Task: estimate the MACE-MPA-0 (machine-learned potential) result for tetragonal CoIn2 in I4/mcm.
Answer: formation energy -0.01 eV/atom